Calculations on triclinic ordered Ta0.5Nb1.5O5 in P1 with r²SCAN (remark: doubtful: it includes the strain energy of another functional's geometry) yield an enthalpy of mixing ΔH_mix from the C2/c end members Nb2O5 and Ta2O5 of 0.894 meV/atom.